monoclinic Mg3Zn2S2SeTe2 (Cm); r2SCAN; cell volume per atom 25.7 Å³ per atom